Calculated properties

transition-state theory on HSE06-D3(BJ)//r²SCAN+rVV10 gives the reaction [C4H9S]* + ZrCl4 → Cl* + [C4H9S]ZrCl3 at a full inhibitor layer of butanethiol (bound by BuSH + OH* → C4H9S* + H2O; 3.3 per nm²), less one molecule per cell, on amorphous HfO2 with 6.7 OH per nm² (1.19 nm² cell, gas at 10 Pa) (remark: not checked against measurements; from a constrained structure, not a true saddle; one patch of a glass that a learned potential made; the separated products may be too high; with estimated vibrations) a log10(net TOF / s⁻¹) at 150 °C, without competing reactions of -9.0, a log10(net TOF / s⁻¹) at 250 °C, without competing reactions of -3.1 and a log10(net TOF / s⁻¹) at 350 °C, without competing reactions of 0.7.

HSE06-D3(BJ)//r²SCAN+rVV10 predicts that the reaction [C2H5O]* + Ru(tmm)(CO)3 → [C2H5O]Ru(tmm)(CO)2* + CO (Ru(tmm)(CO)3 = tricarbonyl(trimethylenemethane)ruthenium) at a full inhibitor layer of ethanol (bound by EtOH + OH* → C2H5O* + H2O; 3.4 per nm²), less one molecule per cell, on amorphous MoO3 with 4.1 OH per nm² (a model of molybdenum's native oxide) (1.46 nm² cell) (remark: not checked against measurements; one patch of a glass that a learned potential made) has a reaction energy from the separated reactants to the adsorbed products of 1.08 eV and an E(separated products) − E(separated reactants) of 1.30 eV.

rev-vdW-DF2//r²SCAN+rVV10 predicts that the reaction Mo(PhEt)2 → Mo(PhEt)* + PhEt (Mo(PhEt)2 = bis(ethylbenzene)molybdenum) on SiO2(101) (α-cristobalite, 4.9 Si-H/nm²) (cell footprint 1.63 nm²) (remark: not checked against measurements) has an E(separated products) − E(separated reactants) of 1.71 eV.

r²SCAN+rVV10 gives MoCl5 adsorbed on a full inhibitor layer of phenylphosphonic acid (bound by PhPO3H2 → PC6H6O3* + ½ H2; 2.0 per nm²), less one molecule per cell, on bare Mo(110) surface (cell footprint 1.54 nm²) a nearest-neighbor distance from the molecule's Cl to surface Mo of 2.49 angstrom, a shortest Mo–Mo distance between the molecule and the surface of 2.57 angstrom, an elevation of the precursor's Mo above the highest non-hydrogen atom of the undisturbed layer of -2.1 angstrom and a net QTAIM (Bader) charge of the adsorbed species of -1.96 e.

transition-state theory on r²SCAN+rVV10 gives the reaction [C5H7O2]* + Mo(CO)6 → [C5H7O2]Mo(CO)5* + CO at a full inhibitor layer of acetylacetone (enol) (bound by Hacac → C5H7O2* + ½ H2; 3.4 per nm²), less one molecule per cell, on bare (100) face of TiN (1.78 nm² surface unit cell, gas-phase pressure of 10 Pa) (remark: not checked against measurements; from a constrained structure, not a true saddle; the final products' energy is unknown; with estimated vibrations) a log10(net TOF / s⁻¹) at 150 °C, without competing reactions of -23.0, a log10(net TOF / s⁻¹) at 250 °C, without competing reactions of -19.0 and a log10(net TOF / s⁻¹) at 350 °C, without competing reactions of -16.3.

transition-state theory on optB88-vdW//r²SCAN+rVV10 gives (cyclopentadienyl)tris(dimethylamido)hafnium adsorbed on a full inhibitor layer of butyltrihydroxysilane (bound by Si(nBu)(OH)3 → SiC4H11O3* + ½ H2; 5.4 per nm²), less one molecule per cell, on bare Cu(111) surface (1.48 nm² surface unit cell, gas-phase pressure of 10 Pa) (remark: not checked against measurements; the reference layer relaxed to a lower form; with estimated vibrations) a log10 of the equilibrium fractional coverage of the molecular (non-dissociated) precursor state at 250 °C, ignoring its reactions of -8.6.

optB88-vdW//r²SCAN+rVV10 gives the reaction Ru(tmm)(CO)3 → C7H5O3Ru* + H* (by C-H scission; Ru(tmm)(CO)3 = tricarbonyl(trimethylenemethane)ruthenium) at a full inhibitor layer of butylsilane (bound by SiH3(nBu) → SiC4H10* + H2; 6.3 per nm²) on bare Ru(0001) surface (cell footprint 1.57 nm²) (remark: not checked against measurements; a surface atom is drawn up, over an unknown barrier; from a constrained structure, not a true saddle; the reference layer relaxed to a lower form) an energy of the transition state with respect to the separated reactants of 7.86 eV, a reaction barrier from the adsorbed state of 8.35 eV and a transition-state destabilization by the inhibitor (positive if raised), inhibited minus uninhibited surface at their respective best sites of 10.58 eV.

r²SCAN+rVV10 gives the reaction Ru(dmbd)(CO)3 → Ru(dmbd)(CO)2* + CO (Ru(dmbd)(CO)3 = tricarbonyl(2,3-dimethylbutadiene)ruthenium) on amorphous Si3N4 with 4.3 F and 4.3 NH per nm² (1.16 nm² cell) (remark: an unconfirmed saddle; one patch of a glass that a learned potential made; the slab has a lower form) a partial charge of the reacting N atom at the transition state from Bader analysis of -2.35 e, a partial charge of the reacting Ru atom at the transition state from Bader analysis of 0.80 e and a partial charge of the reacting C atom at the transition state from Bader analysis of 1.16 e.

transition-state theory on optB88-vdW//r²SCAN+rVV10 gives the reaction Hf(NMe2)4 → C8H23HfN4* + H* (by C-H scission; Hf(NMe2)4 = tetrakis(dimethylamido)hafnium) at a full inhibitor layer of butanethiol (bound by BuSH → C4H9S* + ½ H2; 6.1 per nm²) on bare W(110) (1.48 nm² cell, gas at 10 Pa) (remark: not checked against measurements; from a constrained structure, not a true saddle; the final products' energy is unknown; with estimated vibrations) a log10(net TOF / s⁻¹) at 150 °C, without competing reactions of -84.8, a log10(net TOF / s⁻¹) at 250 °C, without competing reactions of -69.9 and a log10(net TOF / s⁻¹) at 350 °C, without competing reactions of -59.7.

transition-state theory on optB88-vdW//r²SCAN+rVV10 predicts that the reaction MoCl5 → MoCl4* + Cl* at a full inhibitor layer of butanethiol (bound by BuSH + OH* → C4H9S* + H2O; 5.7 per nm²) on wurtzite CoO(0001) with 5.7 bridging OH per nm² (a model of native cobalt oxide) (1.40 nm² surface unit cell, gas-phase pressure of 10 Pa) (remark: not checked against measurements; a higher saddle may lie on the way; a surface atom is drawn up, over an unknown barrier; from a constrained structure, not a true saddle; its electronic state is in doubt; the inhibitors move aside, over an unknown barrier; the top is only an upper limit; the top may be a constrained point on the way into the layer; this method nearly closes the oxide's gap; with estimated vibrations) has a log10 of the one-way (forward) rate per site in s⁻¹ at 400 °C, with no reverse reaction of -12.5.

r²SCAN+rVV10 predicts that the reaction Ru(tmm)(CO)3 → Ru(tmm)(CO)2* + CO* (Ru(tmm)(CO)3 = tricarbonyl(trimethylenemethane)ruthenium) at a full inhibitor layer of (dimethylamino)trimethylsilane (bound by SiMe3(NMe2) → SiC5H14N* + ½ H2; 1.9 per nm²) on bare Ir(111) surface (cell footprint 1.59 nm²) (remark: the inhibitors move aside, over an unknown barrier) has a partial charge of the reacting Ru atom at the transition state from Bader analysis of 0.71 e and a partial charge of the reacting C atom at the transition state from Bader analysis of 0.84 e.

transition-state theory on rev-vdW-DF2//r²SCAN+rVV10 (no better than guessing on published processes) gives the initial uptake of Si2H6 with no inhibitor on bare (100)-oriented Si substrate with p(2×2)-ordered buckled dimers vs. an a-HfO2 substrate with 6.7 surface OH groups/nm² (at 10 Pa precursor) (remark: this method missed its lab check on sticking probabilities; first steps on ideal surfaces, not a film's selectivity; one patch of a glass that a learned potential made; this approach missed its lab check on selectivity) a log10 of the ratio of the uptake rate on bare Si to that on HfO2 at 400 °C of 4.1.

rev-vdW-DF2//r²SCAN+rVV10 gives the reaction MoCl5 → MoCl4* + Cl* at a full inhibitor layer of ethanol (bound by EtOH → C2H5O* + H*; 5.1 per nm²) on bare C54-phase TiSi2(001) (cell footprint 1.57 nm²) (remark: not checked against measurements; the inhibitors move aside, over an unknown barrier; the slab has a lower form; the top may be a constrained point on the way into the layer) an energy of the transition state with respect to the separated reactants of -0.70 eV and a transition-state destabilization by the inhibitor (positive if raised), inhibited minus uninhibited surface at their respective best sites of 6.11 eV.

r²SCAN+rVV10 predicts that Si3H8 adsorbed on Si(100)-2×1:Cl, with a single Cl on every dimer atom (cell footprint 1.18 nm²) has a μ_cell(after adsorption) − μ_cell(before adsorption), positive for the positive end outward of -0.04 e Å, a ΔZPE for adsorption of 0.02 eV and a molar entropy of adsorption (harmonic) at 250 °C and 1 bar of -151 J/(mol K).

transition-state theory on optB88-vdW//r²SCAN+rVV10 gives the reaction Mo(C6H6)* + H2 → MoH(C6H6)* + H* (with that H on an atom that held the fragment) on amorphous WO3 with 4.1 OH per nm² (a model of tungsten's native oxide), carrying the product of Mo(C6H6)2 → Mo(C6H6)* + C6H6 (1.46 nm² surface unit cell, gas-phase pressure of 10 Pa) (remark: not checked against measurements; a higher saddle may lie on the way; a lower path may exist; a spin crossing wasn't calculated; its electronic state is in doubt; one patch of a glass that a learned potential made; the precursor's own reaction is doubtful; the product can fall back, so it assumes a further step that takes 1 s; with estimated vibrations) a log10(net TOF / s⁻¹) at 150 °C, without competing reactions of -13.1, a log10(net TOF / s⁻¹) at 250 °C, without competing reactions of -12.3, a log10(net TOF / s⁻¹) at 350 °C, without competing reactions of -11.8 and a log10(net TOF / s⁻¹) at 450 °C, without competing reactions of -11.5.

transition-state theory on optB88-vdW//r²SCAN+rVV10 predicts that the reaction hexyne → C6H10* (in which its C bonds to the surface's N; hexyne = 3-hexyne) on clean distorted cubic-phase TaN(100) (1.54 nm² surface unit cell, gas-phase pressure of 10 Pa) (remark: r2SCAN+rVV10 missed its lab check on sticking probabilities; a structure isn't fully relaxed; its electronic state is in doubt; the ideal slab's distortion is peculiar to this cell; with estimated vibrations) has a log10 of the surface reaction rate constant relative to the adsorbed state, k in s⁻¹, T = 250 °C of -1.3.